First-principles data

Calculations on an O atom (bonded to 3 In; 3.84 Å from the defect) at an O vacancy holding two H (charge 0; as two H on metals; the missing O was bonded to 1 In, 1 Ga and 2 Zn; nearest metals Ga at 1.9 Å, Zn at 2.2 Å, In at 2.4 Å, Zn at 2.5 Å and Ga at 3.5 Å) in a-InGaZnO4 model prepared by cooling at 3 K/ps with r2SCAN (remark: such values missed their lab check; a learned potential made the glass) yield a ¹⁷O quadrupolar coupling constant C_Q of 3.57 MHz and an EFG asymmetry parameter η of 0.73.